crystal  space group  system  functional  result
TlNaCsPO4  I-4, No. 82  -  DFT (PBEsol)  E_form -1.94 eV atom⁻¹
Ba2Pd3SiZn4  C222, No. 21  -  r2SCAN meta-GGA  average DOS within approximately ±0.2 eV of the Fermi level 0.335 states/eV per atom
CsGaO2  Fd-3m  -  DFT-LDA  computed minimum direct band gap 2.983 eV
Sb4As2TeS3  Cm  -0.8% uniaxial strain along [010]  HSE06+D3  computed minimum direct band gap 0.604 eV; E(ε) − E(0) 0.398 meV/atom; uniaxial stress (+ tensile, − compressive) -0.594 GPa